Calculations on monoclinic Au₄Bi₂GaIn (P2/m) with r2SCAN yield a volume of 22.8 Å³ per atom.
Calculations on tetragonal Ru₄Sc₅Y (P4/mmm) with r2SCAN yield a volume of 18.8 Å³ per atom.
With r2SCAN, we obtain for orthorhombic InSc₄Se₆ (Cmcm) a volume of 23.5 Å³ per atom.
Calculations on trigonal Au₇Pd₄Pt (P3̄m1) with r2SCAN yield a volume of 16.4 Å³ per atom.
Calculations on PaNiBN (P4/nmm) with r2SCAN yield a volume of 11.6 Å³ per atom.
With r2SCAN+rVV10, we obtain for triclinic AgCl₁₂Cu₅ (P1̄) a volume of 21.3 Å³ per atom.
Calculations on orthorhombic GaSc₂Zn₃ (Fmmm) with r2SCAN yield a volume of 17.2 Å³ per atom.
With r2SCAN, we obtain for tetragonal Co₄FeIr₁₅ (P4/mmm) a volume of 13.6 Å³ per atom.
With r2SCAN, we obtain for triclinic Cs₂Mo₂O₅(HAsO₄)₂·H₂O (P1̄) a volume of 15.0 Å³ per atom.
Calculations on triclinic C₁₆H₁₃Cl₂FN₂OS (P1̄) with r2SCAN+rVV10 yield a volume of 10.7 Å³ per atom.
With r2SCAN, we obtain for Sc6Ni2Pd (Immm) a volume of 19.2 Å³ per atom.
With r2SCAN, we obtain for Li4RhSbO6 (C2) a volume of 9.3 Å³ per atom.